At the r2SCAN level, an a-Si0.8Hf0.2O1.71N0.19/4H-SiC stack (remark: a learned potential made the glass) shows an insulator density of 3.435 g/cm³ and an insulator's optical permittivity of 2.557.
According to r2SCAN, P substituting for Si at the NiSi(101)/Si(111) interface (areal density 1.95 × 10¹⁴ cm⁻²) (remark: an idealized interface; this method failed its lab check) has an energy relative to the main interface site (in place of Si, in the interior of Si) of 1.28 eV, an energy relative to the main interface site (in place of Si, in the sixth atomic layer of Si) of 1.22 eV, an energy relative to the main interface site (in place of Si, in the third atomic layer of Si) of 1.05 eV, an energy relative to the main interface site (in place of Si, in the first atomic layer of Si) of 0.83 eV, an energy relative to the main interface site (in place of Si, in the first atomic layer of NiSi) of 0.00 eV and an energy relative to the main interface site (in place of Si, in the interior of NiSi) of 1.06 eV.
According to r2SCAN, Ge_Si substitutional impurity at the CoSi2(001)∥Si(001) interface, sevenfold-coordinated variant (areal density 1.69 × 10¹⁴ cm⁻²) (remark: an idealized interface; this method failed its lab check) has a shift of the electron barrier (doped less clean) of -0.01 eV.
According to r2SCAN+rVV10, the Au (111)/TaN-terminated Ta2N (10−11) (ε-Fe2N type) interface has a work of separation of 2.46 J/m², a work of adhesion (at most twice the metal's surface energy) of 2.45 J/m², a contact angle of 0 degrees and a spacing of 2.05 Å.
According to r2SCAN+rVV10, the Mo (110)/Si-terminated W5Si3 (110) (W5Si3 type) interface has a spacing of 1.82 Å.
According to r2SCAN with HSE06 band edges, Mo3Ge on a Ge (110) substrate has an electron barrier of 0.63 eV and a hole barrier of 0.02 eV.
According to r2SCAN+rVV10, P-4m2 InGaAs2(001) [zincblende (100)] on I-42d ZnSnAs2(100), fit 3 (remark: not checked against measurements) has a valence offset (film less substrate) of -0.06 eV and a conduction offset (film less substrate) of -0.10 eV.
According to r2SCAN+rVV10, the Ta (110)/Ca-terminated CaSnO3 (010) (orthorhombic perovskite type) interface has a spacing of 2.34 Å.